According to LDA, a silver-for-rhodium substitution (next to 1 Co and 6 La) in PtCoRh2La6 [R3] (1 in 8) has a density of states within about 0.4 eV of the Fermi energy of 0.796 states/eV per atom.